Computed values

DFT-HSE06 predicts that LiCuMn2O6 in #8 has a calculated least direct gap of 2.09 eV.